{"formula": "Ta2AlC", "sg": "P6_3/mmc, #194", "case": "vacancy-mediated Zr diffusion, starting from Zr_Al + V_Al, lowest-energy pair with Zr moved to the Ta site", "xc": "RPBE on r2SCAN geometries", "remark": "not checked against measurements; activation energies built on it missed their lab check", "migration energy in the (001) plane [eV]": 1.25, "energy of the highest solute–vacancy exchange transition state above the lowest-energy solute–vacancy pair [eV]": 1.25}
{"formula": "diffusion of the interstitial N along the coincidence interface of RuAl(110) with O-terminated α-quartz SiO2(0001)", "case": "matched at 10:6 surface cells, rotated by 0°, SiO2 strained by 1.1% and -1%", "xc": "GGA-PBEsol", "remark": "the same calculation in r2SCAN missed its lab check; an idealized interface; not relaxed in its magnetic state; the interface was relaxed in a higher electronic state", "migration barrier along [001] [eV]": 1.84, "migration barrier along [1-10] [eV]": 1.84, "lowest-direction migration energy relative to bulk [eV]": 0.04, "migration barrier in the easiest direction minus the bulk's, plus the segregation energy [eV]": -1.34}
{"formula": "diffusion of the pair of substitutional Cu and a vacancy on Ta sites along the (11-22) twin boundary in WC-type TaN", "xc": "r²SCAN", "remark": "not checked against measurements", "migration barrier along [11-2-3] [eV]": 2.79}
{"formula": "CoSi2 (cobalt disilicide)", "sg": "Fm-3m, #225", "case": "vacancy-mediated Ir diffusion, starting from Ir_Si + V_Si, lowest-energy pair with Ir moved to the Co site", "xc": "r²SCAN", "remark": "not checked against measurements; an upper bound; a lower path may be missing; activation energies built on it missed their lab check", "migration energy for three-dimensional diffusion [eV]": 2.38, "energy of the highest solute–vacancy exchange transition state above the lowest-energy solute–vacancy pair [eV]": 1.23}
{"formula": "WC", "sg": "P-6m2", "case": "Sb migration by the vacancy mechanism, on W's site, paired with a vacancy of W", "xc": "PBEsol on r2SCAN geometries", "remark": "not checked against measurements; activation energies built on it missed their lab check", "migration energy in the (001) plane [eV]": 4.22, "upper bound on the barrier to 3D long-range migration, Em [eV]": 4.27, "energy of the highest solute–vacancy exchange transition state above the lowest-energy solute–vacancy pair [eV]": 1.12}
{"formula": "Ti2CN", "sg": "I4_1/amd, #141", "case": "Li diffusing interstitially, alloy with an ordered atomic arrangement", "xc": "PBEsol on r2SCAN geometries", "remark": "not checked against measurements", "migration energy along [100] [eV]": 1.49, "migration energy for three-dimensional diffusion [eV]": 1.58, "formation energy of the highest transition state for Li migration, referenced to bulk Li [eV]": 5.53}
{"formula": "ZrB2 (zirconium boride)", "sg": "P6/mmm, #191", "case": "Rh diffusing interstitially", "xc": "RPBE on r2SCAN geometries", "remark": "not checked against measurements", "migration energy in the (001) plane [eV]": 2.90, "migration energy for three-dimensional diffusion [eV]": 3.09, "energy of the true interstitial relative to the lowest-energy configuration, in which it occupies a host site [eV]": 2.42, "Em for the direct interstitial mechanism, solute never residing on a host site [eV]": 0.49}
{"formula": "ScAl", "sg": "Pm-3m, #221", "case": "vacancy-mediated Ir diffusion, occupying the Al lattice site, associated with a missing Al atom", "xc": "r²SCAN", "remark": "not checked against measurements; the whole cell distorts, so it may depend on the cell's size; an upper bound; activation energies built on it missed their lab check", "migration energy for three-dimensional diffusion [eV]": 2.91, "energy of the highest solute–vacancy exchange transition state above the lowest-energy solute–vacancy pair [eV]": 2.69}
{"formula": "MoSi2 (moly disilicide)", "sg": "I4/mmm, #139", "case": "Mn diffusing interstitially", "xc": "PBEsol on r2SCAN geometries", "remark": "not checked against measurements; a lower path may be missing", "migration energy in the (001) plane [eV]": 2.04}
{"formula": "V2AlC (vanadium aluminium carbide)", "sg": "P6_3/mmc, #194", "case": "vacancy-mediated Au diffusion, occupying the Al lattice site, associated with a missing Al atom", "xc": "RPBE on r2SCAN geometries", "remark": "not checked against measurements; activation energies built on it missed their lab check", "migration energy in the (001) plane [eV]": 0.70, "energy of the highest solute–vacancy exchange transition state above the lowest-energy solute–vacancy pair [eV]": 0.65}
{"formula": "ZB gallium monoarsenide", "case": "Mo diffusing interstitially, path: the lowest for long-range travel, charge +2", "xc": "GGA-PBEsol", "remark": "a change of spin could lower the barrier", "activation barrier for hopping [eV]": 1.55}
{"formula": "Ta", "sg": "Im-3m", "case": "K migration by the vacancy mechanism, on Ta's site, paired with a vacancy of Ta", "xc": "RPBE on r2SCAN geometries", "remark": "not checked against measurements", "migration energy for three-dimensional diffusion [eV]": 1.36, "energy of the highest solute–vacancy exchange transition state above the lowest-energy solute–vacancy pair [eV]": 1.36}
{"formula": "TiSi2 (titanium disilicide)", "sg": "Fddd, #70", "case": "vacancy-mediated Be diffusion, on the Si sublattice, in a pair with one Si vacancy, cell setting with a < b < c", "xc": "optB86b-vdW on r2SCAN geometries", "remark": "not checked against measurements; activation energies built on it missed their lab check", "migration energy for three-dimensional diffusion [eV]": 0.66, "energy of the highest solute–vacancy exchange transition state above the lowest-energy solute–vacancy pair [eV]": 0.66}
{"formula": "diffusion of the interstitial C along the coincidence interface of Al3Sc(111) with N-terminated WC-type TaN(0001)", "case": "commensurate 1:4 interface supercell, rotated 0°, TaN strained -1.6%/-1.6%", "xc": "GGA-PBEsol", "remark": "the same calculation in r2SCAN missed its lab check; an idealized interface", "migration barrier along [10-1] [eV]": 1.33, "migration barrier along [-12-1] [eV]": 1.33, "lowest-direction migration energy relative to bulk [eV]": -0.58, "migration barrier in the easiest direction minus the bulk's, plus the segregation energy [eV]": -0.65}
{"formula": "Ru2Al3", "sg": "I4/mmm, #139", "case": "vacancy-mediated Mo diffusion, occupying the Ru lattice site, associated with a missing Ru atom", "xc": "r²SCAN", "remark": "not checked against measurements; an upper bound; activation energies built on it missed their lab check", "migration energy in the (001) plane [eV]": 3.17, "upper bound on the barrier to 3D long-range migration, Em [eV]": 7.51, "energy of the highest solute–vacancy exchange transition state above the lowest-energy solute–vacancy pair [eV]": 2.44}
{"formula": "IrO2 (iridium(IV) oxide)", "sg": "P4_2/mnm, #136", "case": "vacancy-mediated Cr diffusion, occupying the Ir lattice site, associated with a missing Ir atom", "xc": "PBEsol on r2SCAN geometries", "remark": "not checked against measurements; activation energies built on it missed their lab check", "migration energy for three-dimensional diffusion [eV]": 4.32, "energy of the highest solute–vacancy exchange transition state above the lowest-energy solute–vacancy pair [eV]": 2.98}